First-principles data

formula; system; functional; remark; result
amorphous In-Ga-Zn oxide (In:Ga:Zn = 1:4:1); In atom (bonded to 5 O at 2.09 to 2.25 Å), defect-free, quenched sample 1; r2SCAN with semicore states; "such values missed their lab check, which had only other elements; a learned potential made the glass; the sign means little, as η is near 1"; ¹¹⁵In nuclear quadrupole coupling constant (C_Q) 279 MHz
glassy InGaZnO4; "In atom (bonded to 5 O; to 6 O without the defect; 2.19 Å from the defect) at an O vacancy (charge +2; the missing O was bonded to 3 In and 1 Ga; nearest metals Ga at 2.2 Å, In at 2.2 Å, In at 2.3 Å, In at 2.6 Å and Ga at 3.4 Å)"; LAK on r2SCAN geometries; "such values missed their lab check, which had only other elements; a learned potential made the glass"; ¹¹⁵In nuclear quadrupole coupling constant (C_Q) 193 MHz
a-InGaZnO (In:Ga:Zn = 3:1:1); "In atom (bonded to 6 O; 3.61 Å from the defect) at interstitial H (charge -1; as H on metal; nearest metals Zn at 1.7 Å, In at 1.9 Å, Zn at 2.3 Å, In at 2.7 Å and In at 3.3 Å)"; LAK on r2SCAN geometries; "such values missed their lab check, which had only other elements; a learned potential made the glass; usually not the lowest form at this charge; includes a lasting rearrangement of the glass"; ¹¹⁵In nuclear quadrupole coupling constant (C_Q) 112 MHz
a-InGaZnO (In:Ga:Zn = 2:2:1); "In atom (bonded to 6 O; 2.86 Å from the defect) at interstitial H (charge -1; as a hydroxyl; nearest metals Ga at 2.4 Å, In at 2.6 Å, In at 2.6 Å, In at 2.6 Å and In at 2.9 Å)"; DFT-r2SCAN; "such values missed their lab check, which had only other elements; a learned potential made the glass; it may ionize in a larger cell; metals trap two of the electrons, and in HSE06 such forms are almost never as stable as charge +1; the sign means little, as η is near 1"; "¹¹⁵In nuclear quadrupole coupling constant (C_Q) -129 MHz; ηQ 0.92"
amorphous In-Ga-Zn oxide (In:Ga:Zn = 4:1:1); In atom (bonded to 5 O at 2.06 to 2.27 Å), defect-free, quenched sample 1; DFT-r2SCAN; "such values missed their lab check, which had only other elements; a learned potential made the glass; the sign means little, as η is near 1"; "¹¹⁵In nuclear quadrupole coupling constant (C_Q) 137 MHz; ηQ 0.90"
amorphous In-Ga-Zn oxide (In:Ga:Zn = 4:2:3); "In atom (bonded to 5 O; 2.68 Å from the defect) at an O vacancy (charge +2; the missing O was bonded to 3 In; nearest metals In at 2.3 Å, In at 2.4 Å, In at 2.7 Å, Ga at 3.0 Å and Zn at 3.1 Å)"; LAK on r2SCAN geometries; "such values missed their lab check, which had only other elements; a learned potential made the glass; includes a lasting rearrangement of the glass"; ¹¹⁵In nuclear quadrupole coupling constant (C_Q) 376 MHz
amorphous In-Ga oxide (In:Ga = 1:1); "In atom (bonded to 5 O and 1 H; to 6 O without the defect; 1.95 Å from the defect) at an O vacancy holding two H (charge +2; as one H on metal and a hydroxyl; the missing O was bonded to 1 In and 2 Ga; nearest metals In at 2.0 Å, Ga at 2.2 Å, Ga at 2.2 Å, Ga at 3.2 Å and In at 3.3 Å)"; DFT-r2SCAN; "such values missed their lab check, which had only other elements; a learned potential made the glass; the structure isn't a minimum in HSE06"; "¹¹⁵In nuclear quadrupole coupling constant (C_Q) 137 MHz; ηQ 0.66"
glassy In2O3; "In atom (bonded to 6 O; 3.40 Å from the defect) at interstitial H (charge -1; as a hydroxyl; nearest metals In at 2.2 Å, In at 2.4 Å, In at 2.5 Å, In at 3.0 Å and In at 3.4 Å)"; DFT-r2SCAN; "such values missed their lab check, which had only other elements; a learned potential made the glass; it may ionize in a larger cell; metals trap two of the electrons, and in HSE06 such forms are almost never as stable as charge +1"; "¹¹⁵In nuclear quadrupole coupling constant (C_Q) -192 MHz; ηQ 0.51"
a-InGaZnO (In:Ga:Zn = 2:3:1); In atom (bonded to 6 O at 2.05 to 2.50 Å), undefected host, quenched structure no. 1; DFT-r2SCAN; "such values missed their lab check, which had only other elements; a learned potential made the glass"; "¹¹⁵In nuclear quadrupole coupling constant (C_Q) 336 MHz; ηQ 0.48"
a-InGaZnO (In:Ga:Zn = 1:3:2); "In atom (with a share of the trapped electrons; neighbours O at 2.08, 2.19 and 2.37 Å; nearest metal Ga at 2.71 Å; 2.96 Å from the defect) at an O vacancy holding one H (charge -1; as H on metal; the missing O was bonded to 1 In and 2 Ga; nearest metals Ga at 1.8 Å, Ga at 2.0 Å, Ga at 2.8 Å, In at 3.0 Å and Zn at 3.3 Å)"; LAK on r2SCAN geometries; "such values missed their lab check, which had only other elements; a learned potential made the glass; metals trap two of the electrons, and in HSE06 such forms are almost never as stable as charge +1; includes a lasting rearrangement of the glass; the sign means little, as η is near 1"; "¹¹⁵In nuclear quadrupole coupling constant (C_Q) 412 MHz; ηQ 0.95"
amorphous InZnO_x (In/Zn = 2/1); "In atom (neighbours O at 2.04, 2.18, 2.24 and 2.30 Å; H at 1.81 Å; nearest metal In at 3.31 Å; 1.81 Å from the defect) at an O vacancy holding one H (charge +1; as H on metal; the missing O was bonded to 3 In; nearest metals In at 1.8 Å, In at 2.1 Å, In at 3.5 Å, In at 3.6 Å and In at 3.6 Å)"; LAK on r2SCAN geometries; "such values missed their lab check, which had only other elements; a learned potential made the glass; includes a lasting rearrangement of the glass"; "¹¹⁵In nuclear quadrupole coupling constant (C_Q) -286 MHz; ηQ 0.21"
a-InGaZnO (In:Ga:Zn = 1:1:2); In atom (bonded to 6 O at 2.13 to 2.40 Å), undefected host, quenched structure no. 2; DFT-r2SCAN; "such values missed their lab check, which had only other elements; a learned potential made the glass; the sign means little, as η is near 1"; "¹¹⁵In nuclear quadrupole coupling constant (C_Q) 191 MHz; ηQ 0.94"
amorphous InGaO_x (In/Ga = 1/5); In atom (bonded to 6 O at 2.05 to 2.54 Å), undefected host, quenched structure no. 2; DFT-r2SCAN; "such values missed their lab check, which had only other elements; a learned potential made the glass"; "¹¹⁵In nuclear quadrupole coupling constant (C_Q) -251 MHz; ηQ 0.21"
a-InGaZnO (In:Ga:Zn = 5:1:3); "In atom (bonded to 5 O; 2.68 Å from the defect) at interstitial H (charge +1; as a hydroxyl; nearest metals Zn at 2.2 Å, Ga at 2.5 Å, In at 2.7 Å, In at 2.7 Å and In at 2.7 Å)"; HSE06 on r2SCAN geometries; "such values missed their lab check, which had only other elements; a learned potential made the glass; the structure isn't a minimum in HSE06"; ¹¹⁵In nuclear quadrupole coupling constant (C_Q) 112 MHz
a-InGaZnO (In:Ga:Zn = 10:1:1); "In atom (bonded to 5 O; 3.61 Å from the defect) at an O vacancy (charge 0; the missing O was bonded to 2 In and 1 Ga; nearest metals In at 1.7 Å, In at 1.8 Å, Ga at 2.2 Å, In at 3.6 Å and Zn at 3.8 Å)"; DFT-r2SCAN; "such values missed their lab check, which had only other elements; a learned potential made the glass; it may ionize in a larger cell"; "¹¹⁵In nuclear quadrupole coupling constant (C_Q) -129 MHz; ηQ 0.50"
a-InGaZnO (In:Ga:Zn = 3:1:2); "In atom (bonded to 5 O; 3.98 Å from the defect) at interstitial H (charge -1; as H on metal; nearest metals In at 1.8 Å, Ga at 2.2 Å, Zn at 2.3 Å, In at 3.1 Å and In at 3.3 Å)"; HSE06 on r2SCAN geometries; "such values missed their lab check, which had only other elements; a learned potential made the glass; usually not the lowest form at this charge"; ¹¹⁵In nuclear quadrupole coupling constant (C_Q) 346 MHz
amorphous In-Zn oxide (In:Zn = 5:1); "In atom (bonded to 5 O; 3.15 Å from the defect) at an O vacancy holding one H (charge -1; as H on metal; the missing O was bonded to 3 In; nearest metals In at 1.9 Å, In at 2.0 Å, In at 2.4 Å, In at 2.7 Å and Zn at 4.0 Å)"; DFT-r2SCAN; "such values missed their lab check, which had only other elements; a learned potential made the glass; the structure isn't a minimum in HSE06; it may ionize in a larger cell; metals trap two of the electrons, and in HSE06 such forms are almost never as stable as charge +1"; "¹¹⁵In nuclear quadrupole coupling constant (C_Q) 316 MHz; ηQ 0.82"
a-InGaZnO (In:Ga:Zn = 2:1:2); "In atom (bonded to 5 O and 1 H; to 6 O without the defect; 2.05 Å from the defect) at an O vacancy holding two H (charge 0; as two H on metals; the missing O was bonded to 2 In and 2 Zn; nearest metals In at 2.2 Å, In at 2.2 Å, Zn at 2.6 Å, Zn at 3.1 Å and In at 3.7 Å)"; HSE06 on r2SCAN geometries; "such values missed their lab check, which had only other elements; a learned potential made the glass"; ¹¹⁵In nuclear quadrupole coupling constant (C_Q) 155 MHz
amorphous In-Ga oxide (In:Ga = 3:1); "In atom (bonded to 5 O; 3.90 Å from the defect) at an O vacancy (charge +2; the missing O was bonded to 3 In; nearest metals In at 2.2 Å, In at 2.3 Å, In at 2.3 Å, In at 3.6 Å and In at 3.6 Å)"; LAK on r2SCAN geometries; "such values missed their lab check, which had only other elements; a learned potential made the glass; the sign means little, as η is near 1"; ¹¹⁵In nuclear quadrupole coupling constant (C_Q) -163 MHz
a-InGaZnO (In:Ga:Zn = 2:1:1); "In atom (bonded to 6 O; 3.75 Å from the defect) at an O vacancy (charge 0; the missing O was bonded to 3 In; nearest metals In at 1.7 Å, In at 1.9 Å, In at 2.3 Å, In at 3.1 Å and Ga at 3.3 Å)"; HSE06 on r2SCAN geometries; "such values missed their lab check, which had only other elements; a learned potential made the glass; the sign means little, as η is near 1"; ¹¹⁵In nuclear quadrupole coupling constant (C_Q) 119 MHz
a-InGaZnO (In:Ga:Zn = 1:2:1); In atom (bonded to 5 O at 2.05 to 2.28 Å), undefected host, quenched structure no. 4; HSE06 on r2SCAN geometries; "such values missed their lab check, which had only other elements; a learned potential made the glass"; ¹¹⁵In nuclear quadrupole coupling constant (C_Q) -244 MHz
amorphous In-Zn oxide (In:Zn = 1:2); "In atom (bonded to 5 O; 3.26 Å from the defect) at interstitial H (charge -1; as H on metal; nearest metals Zn at 1.6 Å, In at 2.0 Å, Zn at 2.3 Å, Zn at 2.8 Å and In at 3.3 Å)"; DFT-r2SCAN; "such values missed their lab check, which had only other elements; a learned potential made the glass; usually not the lowest form at this charge"; "¹¹⁵In nuclear quadrupole coupling constant (C_Q) 95 MHz; ηQ 0.40"
a-InGaZnO (In:Ga:Zn = 5:1:6); "In atom (with a share of the trapped electrons; neighbours O at 2.15, 2.19, 2.30 and 2.46 Å; nearest metal Zn at 2.64 Å; 4.89 Å from the defect) at interstitial H (charge -1; as a hydroxyl; nearest metals Zn at 2.1 Å, In at 2.4 Å, Zn at 2.5 Å, Zn at 2.6 Å and Zn at 2.9 Å)"; DFT-r2SCAN; "such values missed their lab check, which had only other elements; a learned potential made the glass; the structure isn't a minimum in HSE06; it may ionize in a larger cell; metals trap two of the electrons, and in HSE06 such forms are almost never as stable as charge +1; includes a lasting rearrangement of the glass"; "¹¹⁵In nuclear quadrupole coupling constant (C_Q) -285 MHz; ηQ 0.28"
amorphous In-Zn oxide (In:Zn = 1:3); "In atom (bonded to 6 O; 2.72 Å from the defect) at interstitial H (charge -1; as a hydroxyl; nearest metals Zn at 2.3 Å, Zn at 2.5 Å, Zn at 2.6 Å, In at 2.7 Å and Zn at 3.0 Å)"; HSE06 on r2SCAN geometries; "such values missed their lab check, which had only other elements; a learned potential made the glass; it may ionize in a larger cell; metals trap two of the electrons, and in HSE06 such forms are almost never as stable as charge +1"; ¹¹⁵In nuclear quadrupole coupling constant (C_Q) 141 MHz